First-principles data

Formula, Case, Method, Remark, Result
α-cristobalite SiO₂(101) slab with single (Q3) silanols at a coverage of 4.9 nm⁻², "Cl atom (in Cl3MoO; bonded to Mo; one of 3 alike) of the adsorbed product of the step O-H* + MoOCl4 → O-MoOCl3* + HCl, coverage 0.61 per nm²", PBEsol ΔSCF on r²SCAN+rVV10 geometries, "its lab check passed, but had no case like this; the product may have lower forms; less sure, as electrons probably drifted into a level that the hole pulls down", "core-level Cl 2p3/2 binding energy (from the vacuum level of the adsorbate-free surface, calibrated to one measured line) 205.24 eV"
H_i in amorphous InGaZnO₄ with a low mass density of 4.75 g/cm³, -, HSE06 (relaxed in HSE06), "a learned potential made the glass; not checked against measurements; leaves out levels buried in the valence band; some of its traps are shallow in r2SCAN, and may ionise in a larger cell", "standard deviation over sites of the filled Kohn-Sham defect level (charge -1, as a hydroxyl beside two trapped electrons) 0.37 eV"